{"formula": "Ba3Mn2RuO9", "sg": "R3m", "xc": "r2SCAN+U shifted to the HSE06 gap", "calculated onset above band gap [eV]": 0.39, "onset of direct absorption at 10 per μm [eV]": 2.75, "direct absorption at 589 nm [per μm]": 0.14, "efficiency of an ideal solar cell 0.5 μm thick by direct absorption [%]": 17.3}
{"formula": "SnAs₄S₇", "sg": "P2₁/m", "xc": "r2SCAN+rVV10 shifted to the HSE06 gap", "calculated onset above band gap [eV]": 0.28, "onset of direct absorption at 10 per μm [eV]": 2.00, "direct absorption at 589 nm [per μm]": 12, "efficiency of an ideal solar cell 0.5 μm thick by direct absorption [%]": 11.6}
{"formula": "Rb2Yb2SbAs", "sg": "P4mm", "xc": "r2SCAN+rVV10 shifted to the HSE06 gap", "calculated onset above band gap [eV]": 0.14, "onset of direct absorption at 10 per μm [eV]": 1.85, "direct absorption at 589 nm [per μm]": 14, "efficiency of an ideal solar cell 0.5 μm thick by direct absorption [%]": 26.5}
{"formula": "In₂Ca₅P₆", "sg": "Pbam", "xc": "r2SCAN shifted to the HSE06 gap", "calculated onset above band gap [eV]": 0.65, "onset of direct absorption at 10 per μm [eV]": 2.53, "direct absorption at 589 nm [per μm]": 4.8, "efficiency of an ideal solar cell 0.5 μm thick by direct absorption [%]": 19.3}
{"formula": "Ag3CuIn4Te8", "sg": "P-4", "xc": "r2SCAN+rVV10 shifted to the HSE06 gap", "calculated onset above band gap [eV]": 0.05, "onset of direct absorption at 10 per μm [eV]": 2.01, "direct absorption at 589 nm [per μm]": 14, "efficiency of an ideal solar cell 0.5 μm thick by direct absorption [%]": 29.5}
{"formula": "IrAgI₄", "sg": "C2/m", "xc": "r2SCAN+rVV10 shifted to the HSE06 gap", "calculated onset above band gap [eV]": 0.71, "onset of direct absorption at 10 per μm [eV]": 2.24, "direct absorption at 589 nm [per μm]": 6.0, "efficiency of an ideal solar cell 0.5 μm thick by direct absorption [%]": 13.8}
{"formula": "InSm₃S₆", "sg": "Pnnm", "xc": "r2SCAN shifted to the HSE06 gap", "remark": "4f levels left out", "calculated onset above band gap [eV]": 0.58, "onset of direct absorption at 10 per μm [eV]": 3.32, "direct absorption at 589 nm [per μm]": 0.36, "efficiency of an ideal solar cell 0.5 μm thick by direct absorption [%]": 14.1}
{"formula": "Li2ThAs2", "sg": "P-3m1", "xc": "r2SCAN shifted to the HSE06 gap", "calculated onset above band gap [eV]": 0.36, "onset of direct absorption at 10 per μm [eV]": 1.99, "direct absorption at 589 nm [per μm]": 18, "efficiency of an ideal solar cell 0.5 μm thick by direct absorption [%]": 19.7}
{"formula": "AlCuAt₄", "sg": "I4̄", "xc": "r2SCAN shifted to the HSE06 gap + SOC", "calculated onset above band gap [eV]": 0.07, "onset of direct absorption at 10 per μm [eV]": 2.92, "direct absorption at 589 nm [per μm]": 2.4, "efficiency of an ideal solar cell 0.5 μm thick by direct absorption [%]": 21.8}
{"formula": "Rb2CmTe3O12", "sg": "C2/m", "xc": "r2SCAN shifted to the HSE06 gap", "calculated onset above band gap [eV]": 0.02, "onset of direct absorption at 10 per μm [eV]": 2.62, "direct absorption at 589 nm [per μm]": 0.98, "efficiency of an ideal solar cell 0.5 μm thick by direct absorption [%]": 20.7}
{"formula": "BiSr₄PO", "sg": "I4mm", "xc": "r2SCAN+rVV10 shifted to the HSE06 gap", "calculated onset above band gap [eV]": 0.05, "onset of direct absorption at 10 per μm [eV]": 2.39, "direct absorption at 589 nm [per μm]": 5.5, "efficiency of an ideal solar cell 0.5 μm thick by direct absorption [%]": 27.2}
{"formula": "Na2ScInS4", "sg": "P2/m", "xc": "r2SCAN shifted to the HSE06 gap", "calculated onset above band gap [eV]": 0.47, "onset of direct absorption at 10 per μm [eV]": 3.29, "direct absorption at 589 nm [per μm]": 0.00, "efficiency of an ideal solar cell 0.5 μm thick by direct absorption [%]": 5.7}